DFT results

[DFT (PBEsol)] Ni6TaHf (space group P-6m2): E_form = -0.45 eV atom⁻¹
[DFT (PBEsol)] Zn3HgS2Se2 (space group Pm): E_form = -0.59 eV atom⁻¹
[MS1] Hf3C (space group Immm): E_form = -0.43 eV atom⁻¹
[PET-MAD-S 1.6 (machine-learned potential)] Rh7Nb (space group Fm-3m): E_form = -0.26 eV atom⁻¹
[DFT-LDA] Rb2CuBr3Cl (space group Amm2) (remark: not the ground state; doubtful: it includes the strain energy of another functional's geometry): E_form = -1.38 eV atom⁻¹
[DFT (PBEsol)] LaNa3O3 (space group Pm-3m): E_form = -2.09 eV atom⁻¹
[r2SCAN+rVV10] AgH2N (space group P-421m) (remark: doubtful: it includes the strain energy of another functional's geometry): E_form = 0.16 eV atom⁻¹
[DFT (PBEsol)] Cu2InBS4 (space group I-4): E_form = -0.45 eV atom⁻¹
[DFT (PBEsol)] Lu2In2GaN5 (space group R-3m): E_form = -0.69 eV atom⁻¹
[DFT (PBEsol)] Ti2LiAs3 (space group P-4m2): E_form = -0.67 eV atom⁻¹
[MS-B86bl] SiS2F5 (space group C2/m) (remark: doubtful: it includes the strain energy of another functional's geometry): E_form = -1.80 eV atom⁻¹
[HSE06 hybrid DFT] Al2InCu3 (space group P4/mmm): E_form = -0.07 eV atom⁻¹
[DFT (PBEsol)] YCsSTe (space group R3m): E_form = -1.63 eV atom⁻¹
[r2SCAN+SOC] Ti3Zr3Ge2Si (space group P-62m): E_form = -0.86 eV atom⁻¹
[DFT-LDA] GaNi2Mg (space group P63/mmc): E_form = -0.35 eV atom⁻¹
[DFT-LDA] Ba3Y4O9 (space group R3) (remark: doubtful: it includes the strain energy of another functional's geometry): E_form = -3.53 eV atom⁻¹
[PET-OMat-S (machine-learned potential)] GaYH6 (space group R-3m): E_form = -0.03 eV atom⁻¹
[HSE06 hybrid DFT] LaBaNaCl6 (space group P3): E_form = -2.53 eV atom⁻¹
[MACE-MPA-0+D3(BJ) (machine-learned potential)] TaZrScO6 (space group P42nm): E_form = -3.43 eV atom⁻¹
[MS-PBEl] GaCuMn (space group P63/mmc) (remark: doubtful: it includes the strain energy of another functional's geometry): E_form = -0.17 eV atom⁻¹
[RPA@r2SCAN] Sc2C (discandium carbide) (space group P-3m1): E_form = -0.52 eV atom⁻¹
[r2SCAN+rVV10] NiGe2 (space group Pnnm): E_form = -0.09 eV atom⁻¹
[r2SCAN meta-GGA] MoVN (space group P31m): E_form = -0.71 eV atom⁻¹
[HSE06 hybrid DFT] VMo2NbSi4 (space group Pmm2) (remark: doubtful: it includes the strain energy of another functional's geometry): E_form = -0.29 eV atom⁻¹